First-principles data

| Crystal | Symmetry | System | Functional | Remark | Result |
|---|---|---|---|---|---|
| cubic Mn3Fe8Si5 | Pm-3m, No. 221 | neutral silicon-site vacancy (V_Si) (site 2 of 3), cell size N_atoms = 32 | r2SCAN+rVV10 | doubtful | near-Fermi-level density of states (DOS, window half-width ≈ 0.4 eV) 0.517 states/eV per atom; spin polarization around the Fermi energy 73.99 %; total spin magnetic moment of the cell 14.02 μ_B; largest single-site spin moment (m_max) 2.746 μ_B |
| WTi2SiC4 | P3m1 | Mo substituting for W, 1 in 4 | r2SCAN+rVV10 | - | near-Fermi-level density of states (DOS, window half-width ≈ 0.4 eV) 0.323 states/eV per atom |
| tetragonal Pd9AgSn2 | P4/mmm, No. 123 | cobalt dopant on a palladium site (Co_Pd) (site 2 of 4), 1-in-18 replacement | optB88-vdW | - | near-Fermi-level density of states (DOS, window half-width ≈ 0.4 eV) 0.804 states/eV per atom; spin polarization around the Fermi energy -19.32 %; total spin magnetic moment of the cell 2.333 μ_B; largest single-site spin moment (m_max) 1.736 μ_B |
| ScHf2NbCo8 | R3m | Pd substituting for Co (site 2 of 4), 1 in 24 | DFT (PBEsol) | - | near-Fermi-level density of states (DOS, window half-width ≈ 0.4 eV) 1.268 states/eV per atom |
| triclinic ordered TaW2.5Mo0.5N4 | P1, No. 1 | neutral tungsten-site vacancy (V_W) (site 2 of 5), cell size N_atoms = 32 | r2SCAN+SOC | - | near-Fermi-level density of states (DOS, window half-width ≈ 0.4 eV) 0.349 states/eV per atom |
| Mg12AuIn3 | P4/mmm | Cd substituting for In (site 1 of 2), 1 in 6 | DFT (PBEsol) | doubtful | near-Fermi-level density of states (DOS, window half-width ≈ 0.4 eV) 0.431 states/eV per atom |
| cubic NbV4In | F-43m, No. 216 | neutral antisite niobium on the indium sublattice (Nb_In), cell size N_atoms = 24 | SCAN+rVV10 | - | near-Fermi-level density of states (DOS, window half-width ≈ 0.4 eV) 1.113 states/eV per atom |
| orthorhombic Mn2Ni5Ge | Pbam, No. 55 | - | DFT-LDA | - | near-Fermi-level density of states (DOS, window half-width ≈ 0.4 eV) 0.681 states/eV per atom; spin polarization around the Fermi energy -17.48 %; largest single-site spin moment (m_max) 3.264 μ_B |